DFT results

Compound, Symmetry, Method, Remark, Largest ω_LO among the polar modes [cm⁻¹]
Mn2Na2S3, #15, r²SCAN and HSE06, -, 356
AlFeRhTi, #216, DFT-r2SCAN, -, 359
AuF6Rh, #148, r²SCAN and HSE06, -, 554
BaIrMnO6, #149, r²SCAN+U and HSE06, -, 699
Ba2Fe4O11Sm2, #65, r²SCAN+U and HSE06, -, 762
CaP2SrZn, #36, DFT-r2SCAN, -, 349
B6Ba7BiO18, #148, r²SCAN and HSE06, -, 1329
P4PdSi3, #121, DFT-r2SCAN, -, 519
barium nonahydridorhenate (BaReH9), #63, DFT-r2SCAN, -, 2137
AuCsK2O2, #62, DFT-r2SCAN, -, 612
AlNaO4Si, #198, DFT-r2SCAN, has imaginary modes, 1163
AsIn3O7, #20, DFT-r2SCAN, -, 860